Calculated properties

When La2Ta2O7Cl2 in P42/m is calculated with DFT (r2SCAN), the net magnetization is 0.00 μ_B/atom.